Calculated properties

When a Zr atom (in C6H17N3Zr; bonded to 3 N, and to 2 O of the surface) of the adsorbed product of the step O-Zr(NMe2)3* + H → O-Zr(NMe2)2(NMeCH2)* + H2 (earlier: Zr(NMe2)4 binds at O-H and loses NMe2 as HNMe2) on α-cristobalite SiO2(101) with 4.9 single silanols per nm² (coverage 0.61 per nm²) is calculated with r²SCAN ΔSCF on r²SCAN+rVV10 geometries (remark: not checked against measurements; the product may have lower forms; less sure for a transition metal in a compound), the core-level Zr 3d5/2 binding-energy shift relative to Zr bonded to 4 N in gaseous Zr(NMe2)4 is 0.48 eV, the initial-state part of the Zr 3d5/2 shift (relative to Zr bonded to 4 N in gaseous Zr(NMe2)4) is 1.26 eV and the final-state (screening) part of the Zr 3d5/2 shift (relative to Zr bonded to 4 N in gaseous Zr(NMe2)4) is -0.78 eV.

When a Zr atom (bonded to 4 N, and to 2 F of the surface) of intact adsorbed Zr(NMe2)4 on fluorinated monoclinic HfO2(-111), with 18.3 F per nm² (coverage 0.76 per nm²) is calculated with HSE06 ΔSCF on r²SCAN+rVV10 geometries (remark: not checked against measurements; the surface is metastable, as it has a lower form; a bond of the surface opens; less sure for a transition metal in a compound), the core-level Zr 3d5/2 binding-energy shift relative to Zr bonded to 4 N in gaseous Zr(NMe2)4 is 2.66 eV.

When a Zr atom (in C9H17N2Zr; bonded to 2 N and 5 C, and to O of the surface) of the adsorbed product of the step O-H* + ZrCp(NMe2)3 → O-Zr(C5H5)(NMe2)2* + HNMe2 on bixbyite-phase In2O3(111) after hydroxylation, with 3.4 OH/nm² in bridging positions (coverage 0.56 per nm²) is calculated with PBEsol ΔSCF on r²SCAN+rVV10 geometries (remark: not checked against measurements; the product may have lower forms; less sure for a transition metal in a compound), the shift in Zr 3d5/2 binding energy from Zr bonded to 3 N and 5 C in gas-phase ZrCp(NMe2)3 is -0.04 eV.

We ran PBEsol ΔSCF on r²SCAN+rVV10 geometries on a Zr atom (in C9H24N3Zr; bonded to 3 N, and to 2 O of the surface) of the adsorbed product of the step O-H* + Zr(NEtMe)4 → O-Zr(NEtMe)3* + HNEtMe on amorphous Ta2O5 surface at a coverage of 4.7 OH per nm² (coverage 0.79 per nm²) (remark: not checked against measurements; one small patch, and a learned potential made the glass; the surface is metastable, as it has a lower form; the product may have lower forms; less sure for a transition metal in a compound) and found that its core-level Zr 3d5/2 binding-energy shift (relative to Zr bonded to 4 N in gaseous Zr(NEtMe)4) is 0.12 eV.

When a surface Zr atom (bonded to 6 O; 1.8 Å below the adsorbate-free surface's top heavy atom) beside reacted Hf(NEt2)4 (turned into C16H41HfN4 (with H from the slab, on O)) on hydroxylated monoclinic ZrO2 (-111) facet with 4.5 μ-OH groups per nm² (coverage 0.56 per nm²) is calculated with PBEsol ΔSCF on r²SCAN+rVV10 geometries (remark: its lab check passed, but had no case like this; other products may be lower; less sure for a transition metal in a compound), the Zr 3d5/2 core-level shift with respect to the substrate line is 0.07 eV.

We ran r²SCAN ΔSCF on r²SCAN+rVV10 geometries on a Zr atom (bonded to 3 N and 5 C) of intact adsorbed ZrCp(NMe2)3 on bare Cu(111) (coverage 0.67 per nm²) (remark: not checked against measurements; less sure for a transition metal in a compound) and found that its core-level Zr 3d5/2 binding-energy shift (relative to Zr bonded to 3 N and 5 C in gaseous ZrCp(NMe2)3, after adding the adsorbate-free surface's work function) is 0.27 eV, its initial-state part of the Zr 3d5/2 shift (relative to Zr bonded to 3 N and 5 C in gaseous ZrCp(NMe2)3, after adding the adsorbate-free surface's work function) is 2.54 eV and its final-state (screening) part of the Zr 3d5/2 shift (relative to Zr bonded to 3 N and 5 C in gaseous ZrCp(NMe2)3, after adding the adsorbate-free surface's work function) is -2.27 eV.